DFT results

formula  symmetry  case  theory  mean a-axis lattice parameter in terms of the host cell [Å]
Mo  Im-3m  ordered alloy formed by replacing 1 out of every 16 Mo atoms with Sn, Mo15Sn (Pm-3m), neutral cell  DFT-r2SCAN  3.169